First-principles data

| Compound | Symmetry | Functional | Mean atomic volume [Å³ per atom] |
|---|---|---|---|
| Nb9Ti4 | I4/m, no. 87 | r2SCAN | 17.8 |